PBEsol+D3 run on wurtzite cuprous hydride, ε_biax = +1.2% in the (0001) plane finished: m_e* = 0.16 m_0
TASK run on B4 magnesium selenide, -2.25% [11-20] uniaxial strain, lateral dimensions fixed finished: hole effective mass (harmonic mean over directions) = 0.763 m_0
HSE06+D3 run on Ga5Al3TeSe7 (P3m1) finished: calculated direct band gap = 1.367 eV, hole effective mass (harmonic mean over directions) = 0.272 m_0
r²SCAN run on Nb₆V (R-3), ε_biax = +1.5% in the (0001) plane finished: electronic density of states near the Fermi level (within about 0.2 eV) = 1.479 states/eV per atom, elastic strain energy = 3.496 meV atom⁻¹, direction-averaged in-plane stress σ_ip (positive for tension) = 1.554 GPa
rev-vdW-DF2 run on Au₂TeBr₆ (R-3) (remark: doubtful) finished: c lattice constant = 18.82 Å
HSE06 run on Cu₆Hf₂TaAs₆ (P-31m), ε_biax = +3% in the (11-20) plane finished: electronic density of states near the Fermi level (within about 0.4 eV) = 0.262 states/eV per atom
PBEsol run on YNiAl4Ga2 (R-3m) finished: electronic density of states near the Fermi level (within about 0.2 eV) = 0.417 states/eV per atom, G_VRH = 41.66 GPa, modulus of elasticity (Hill average) = 107.5 GPa, single-crystal elastic constant C11 = 149.8 GPa, single-crystal elastic constant C12 = 57.72 GPa, single-crystal elastic constant C13 = 56.78 GPa
PBEsol run on MnCo4Ni4 (I4/mmm) finished: isotropic aggregate V_S = 3.300 km s⁻¹, Debye temperature from elastic constants = 499.0 K
LAK run on NaLi₂MoO₄ (I-4) (remark: doubtful: it includes the strain energy of another functional's geometry) finished: energy relative to the ordered I-42m structure = 20.53 meV atom⁻¹
r²SCAN run on AgTlCoCl4 (I-4), spins parallel finished: largest single-site spin moment (m_max) = 2.572 Bohr magnetons
HSE06 run on SrCu₂Se₄ (I4₁/a), ε_biax = +1.2% in the (001) plane finished: calculated electronic band gap = 0.00 eV
r²SCAN run on Ba3SnTe3S (Cm) finished: average Ba-site bond length (6 nearest neighbors) = 3.433 Å
r2SCAN+D3(BJ) run on Cu6SnO8 (Fm-3m) finished: electronic density of states near the Fermi level (within about 0.4 eV) = 0.430 states/eV per atom
r²SCAN run on MnWP₂ (P6₃/mmc) finished: net spin moment = 0.63 Bohr magnetons per atom
MACE-MPA-0 (machine-learned potential) run on Ti2Si3C5 (I-4m2) finished: single-crystal elastic constant C44 = 77.91 GPa, Hill-averaged Poisson ratio = 0.323, polycrystalline longitudinal sound velocity = 8.757 km s⁻¹, isotropic aggregate V_S = 4.474 km s⁻¹, Debye temperature from elastic constants = 659.6 K
MACE-MPA-0 (machine-learned potential) run on Nb₂Fe₃Co (P6₃/mmc), at p = 12 GPa finished: cell volume per atom = 12.4 Å³ per atom